Simulation summary

Calculations on a Zn atom (neighbours O at 1.91, 1.95 and 2.02 Å; H at 1.78 Å; nearest metal Zn at 2.95 Å; 1.78 Å from the defect) at an O vacancy holding two H (charge 0; as two H on metals; the missing O was bonded to 4 Zn; nearest metals Zn at 1.6 Å, Zn at 2.1 Å, Zn at 2.1 Å, Zn at 2.7 Å and Zn at 3.5 Å) in non-crystalline Ga-Zn oxide of metal composition Ga:Zn = 1:5 with r2SCAN ΔSCF (remark: not checked against measurements; a learned potential made the glass; includes a lasting rearrangement of the glass) yield a ΔEB(Zn 2p) with respect to the pristine-film Zn average of 0.28 eV.

With r2SCAN ΔSCF, we obtain for a Zn atom (neighbours O at 1.93, 1.98, 2.02 and 2.40 Å; nearest metal Zn at 2.98 Å; 2.41 Å from the defect) at interstitial H (charge +1; as a hydroxyl; nearest metals Zn at 2.3 Å, Zn at 2.4 Å, Zn at 2.5 Å, Zn at 2.6 Å and Zn at 3.1 Å) in non-crystalline In-Zn oxide of metal composition In:Zn = 1:5 (remark: not checked against measurements; a learned potential made the glass; without the cell's charged background, about 0.2 eV higher per unit of positive charge) a ΔEB(Zn 2p) with respect to the pristine-film Zn average of 0.78 eV.